Computed values

When Mg substituting for Al in In2AlSb3 [Cmc21] (1 in 4) is calculated with PBEsol, the lattice constant a is 5.933 Å, the lattice constant b is 6.098 Å, the lattice constant c is 17.12 Å, the mean distance from the doped site to its 8 nearest neighbours is 3.099 Å and the change in volume per atom is 0.406 %. When Al2Cu3Ni [P3m1] is calculated with r2SCAN, the lattice constant a is 2.662 Å and the lattice constant c is 24.38 Å. We ran r2SCAN on kappa-phase Mo4Zr9O3 and found that its lattice constant a is 8.652 Å and its lattice constant c is 8.495 Å. When hafnium monosilicide [C2/c] is calculated with r2SCAN, the lattice constant a is 3.698 Å, the lattice constant b is 9.797 Å, the lattice constant c is 3.725 Å, the density is 10.17 g/cm³, the mean distance to the nearest neighbour is 2.557 Å and the mean distance from Hf to its 7 nearest neighbours is 2.753 Å. When HfSi (FeB type, Pnma) is measured, the density is 10.27 g/cm³. When a (001) surface slab of NiIr2 (about 12 Å thick ({110} on the underlying cubic axes)) is calculated with PBEsol, the lattice constant a is 2.690 Å, the lattice constant b is 3.679 Å, the mean distance to the nearest neighbour is 2.532 Å and the height between the outermost atoms is 10.20 Å. We ran r2SCAN on Al3NiHf2 [P63/mmc] and found that its lattice constant a is 5.222 Å and its lattice constant c is 8.163 Å. When Mo_{Cr} in Cr2MnSrO8 [P-3] (1 in 6) is calculated with r2SCAN (remark: not the ground state), the lattice constant a is 5.499 Å, the lattice constant c is 6.829 Å, the mean distance from the doped site to its 4 nearest neighbours is 1.768 Å and the change in volume per atom is 1.660 %. When Li_{Ag} (site 1 of 7) in In2Ag7Au3 [P3m1] (1 in 28) is calculated with r2SCAN, the lattice constant a is 3.002 Å, the lattice constant c is 28.16 Å, the mean distance from the doped site to its 12 nearest neighbours is 2.959 Å and the change in volume per atom is -0.201 %.